Q: What does r2SCAN+rVV10 shifted to the HSE06 gap give for gamma-chlorpropamide (C10H13ClN2O3S)?
A: The refractive index extrapolated to infinite wavelength is 1.69, the ε∞ is 2.86, the refractive index at a wavelength of 589 nm is 1.72, the static electronic birefringence is 0.151, the optical birefringence at 589 nm is 0.175 and the Abbe no. is 31.

Task: estimate the r2SCAN shifted to the HSE06 gap result for K2CuF4 [Cmce].
Answer: refractive index extrapolated to infinite wavelength 1.49, ε∞ 2.22, refractive index at a wavelength of 589 nm 1.51, static electronic birefringence 0.082, optical birefringence at 589 nm 0.106 and Abbe no. 27

Task: estimate the r2SCAN shifted to the HSE06 gap result for CaInGaF6 [P312].
Answer: refractive index extrapolated to infinite wavelength 1.57, ε∞ 2.46, refractive index at a wavelength of 589 nm 1.60, static electronic birefringence 0.015, optical birefringence at 589 nm 0.017 and Abbe no. 26

Q: What does r2SCAN+rVV10 shifted to the HSE06 gap give for C26H24Br2CuN4O8 [P-1]?
A: The refractive index extrapolated to infinite wavelength is 1.72, the ε∞ is 2.96, the refractive index at a wavelength of 589 nm is 1.75, the static electronic birefringence is 0.249, the optical birefringence at 589 nm is 0.273 and the Abbe no. is 31.

Q: What does r2SCAN+rVV10 shifted to the HSE06 gap give for C10H5FO3 [P-1]?
A: The refractive index extrapolated to infinite wavelength is 1.92, the ε∞ is 3.68, the refractive index at a wavelength of 589 nm is 2.05, the static electronic birefringence is 0.709, the optical birefringence at 589 nm is 0.918 and the Abbe no. is 6.2.

Task: estimate the r2SCAN shifted to the HSE06 gap result for TlTiWO5F [Ima2].
Answer: refractive index extrapolated to infinite wavelength 2.16, ε∞ 4.66, refractive index at a wavelength of 589 nm 2.25, static electronic birefringence 0.200, optical birefringence at 589 nm 0.232 and Abbe no. 18

Task: estimate the r2SCAN+rVV10 shifted to the HSE06 gap result for WTe2 [R3m].
Answer: refractive index extrapolated to infinite wavelength 3.75, ε∞ 14.1, refractive index at a wavelength of 589 nm 4.41, static electronic birefringence 0.773, optical birefringence at 589 nm 1.025 and photon energy at which the direct absorption coefficient reaches 1 μm⁻¹ 1.46 eV

Q: What does r2SCAN+rVV10 shifted to the HSE06 gap give for Tl2RaS2 [R-3m]?
A: The refractive index extrapolated to infinite wavelength is 2.68, the ε∞ is 7.18, the refractive index at a wavelength of 589 nm is 2.99, the static electronic birefringence is 0.018, the optical birefringence at 589 nm is 0.027 and the photon energy at which the direct absorption coefficient reaches 1 μm⁻¹ is 2.66 eV.